Calculated properties

ABC-type thermal ALD of Ru on Ru(0001) (A = Ru(acac)3, B = O2, C = NH3), doses: 10 Pa for 2 s then 100 Pa for 10 s then 100 Pa for 10 s, with 5 s purges, acac: acetylacetonate / a mean-field microkinetic model on optB88-vdW//rev-vdW-DF2 (worse than guessing on published processes) (remark: this model missed its lab check; the model has no sink for the precursor's carbon, so any that stays limits growth; no growth of Ru, with solid RuO2 favoured; that may be false, as this functional puts deposition too far uphill) / net Ru growth per cycle (100 °C) 0.00 atoms/nm²